Calculated properties

BaYbZn2Sn2 in P-3m1, no. 164 by r2SCAN => color coordinate L* 78, CIELAB a* -5, b* 4, CIELAB chroma 6
GdCu2Zn3 in P6/mmm, no. 191 by r2SCAN => color coordinate L* 81, CIELAB a* -1, b* 19, CIELAB chroma 19
Zn2Ga5Sn in Immm, no. 71 by r2SCAN => color coordinate L* 95, CIELAB a* 0.00, b* -1, CIELAB chroma 1
MnFe2Ir in P4/mmm, no. 123 by r2SCAN => color coordinate L* 85, CIELAB a* 0.00, b* 0.00, CIELAB chroma 1
CmIr3P in I4mm by r2SCAN => color coordinate L* 78, CIELAB a* 1, b* 2, CIELAB chroma 2
Sr2Zn4InAl3 in P-4m2, no. 115 by r2SCAN => color coordinate L* 80, CIELAB a* -2, b* 3, CIELAB chroma 4
Y2RhIr3Ga4 in P-4m2 by r2SCAN => color coordinate L* 79, CIELAB a* 2, b* -1, CIELAB chroma 2
rock-salt NdSb by r²SCAN+rVV10 => color coordinate L* 68, CIELAB a* 0.00, b* 0.00, CIELAB chroma 1